First-principles data

When an O atom (bonded to 2 In and 2 Zn; 3.44 Å from the defect) at interstitial H (charge -1; as a hydroxyl; nearest metals Zn at 2.4 Å, Zn at 2.4 Å, Zn at 2.5 Å, In at 2.7 Å and Ga at 2.8 Å) in amorphous InGaZnO4 is calculated with DFT (r2SCAN) (remark: such values missed their lab check; a learned potential made the glass; metals trap two of the electrons, and in HSE06 such forms are almost never as stable as charge +1; includes a lasting rearrangement of the glass), the quadrupole coupling C_Q of ¹⁷O is 1.14 MHz and the field-gradient asymmetry η is 0.80.